crystal, space group, system, functional, remark, result
Nb6WRh, I4/mmm, "neutral Rh_Nb (8-fold site), 32-atom cell, μ_i = μ_i(pure element)", HSE06 hybrid DFT, doubtful: it includes the strain energy of another functional's geometry, formation energy -0.66 eV
GaSF, -, "neutral S vacancy in a sheet, 48-atom cell", HSE06 hybrid DFT, doubtful, ionization potential 6.98 eV
CuSiO3, Pmma, "B substituting for Cu, 1 in 8", SevenNet-l3i5+D3(BJ) (machine-learned potential), not the ground state, substitution energy -1.09 eV
Ga5Al2As5Sb2, Cm, "neutral Sb vacancy (next to 4 Ga), 42-atom cell, from the pure elements", GGA-PBEsol, -, formation energy 2.11 eV
In3Al5P6Sb2, Cm, "neutral Va_Sb (next to 4 Al), 48-atom cell, μ_i = μ_i(pure element)", WC, doubtful: it includes the strain energy of another functional's geometry, formation energy 1.41 eV
Au7AgGa2Sb2, I4/mmm, "neutral Va_Sb, 24-atom supercell", GGA-PBEsol, -, density of states within about 0.4 eV of the Fermi level 0.367 states/eV per atom
Ti2TaNb3, P-1, -, PET-OMat-S (machine-learned potential), -, shear modulus (Hill average) 28.05 GPa; Young's modulus (Hill average) 78.97 GPa; Poisson's ratio (Hill average) 0.408; longitudinal speed of sound in a polycrystal 4.582 km/s; transverse speed of sound in a polycrystal 1.807 km/s; elastic Debye temperature 233.1 K
vanadium(IV) oxide, Cmcm, "(110) slab, 9.3 Å slab", r2SCAN meta-GGA, -, ionization potential 4.84 eV
Li3IrO4, P-1, "neutral Va_Li (site 1 of 2), 32-atom supercell", r2SCAN meta-GGA, "doubtful: the moment doesn't fit the electron count, so bands are partly filled on this k-mesh", net spin moment of the cell 0.691 μB; largest spin moment on one atom 0.848 μB
half-Heusler NbIrGe, F-43m, "neutral Li interstitial, 24-atom cell, from the pure elements", optB88-vdW, doubtful: it includes the strain energy of another functional's geometry, formation energy 0.19 eV
CaLa4Te5, I4/m, "neutral C_i, 30-atom supercell", HSE12, -, density of states within about 0.4 eV of the Fermi level 0.358 states/eV per atom
ScTiCo8Au2, P-4m2, -, GGA-PBEsol, -, density of states within about 0.4 eV of the Fermi level 1.248 states/eV per atom; spin polarisation near the Fermi level -64.66 %; largest spin moment on one atom 1.443 μB; energy of mixing from TiCo4Au and ScCo4Au in the F-43m structure 1.259 meV/atom
Ba2HgO2Br2, C2/m, -, mBEEF, -, mean electron effective mass 0.65 electron masses
H2MnOCl2, Pnma, "(100) slab, 13.3 Å slab", r2SCAN meta-GGA, -, electron affinity 3.01 eV
KNaTlPO4, I-4, -, MS0, doubtful: the cell and its end members may not have kept one structure, energy of mixing from Na2TlPO4 and K2TlPO4 in the I-42m structure -8.246 meV/atom
FeSi-type RuSi, P213, "Pt substituting for Si, 1 in 16", DFT-LDA, doubtful: it includes the strain energy of another functional's geometry, substitution energy 2.96 eV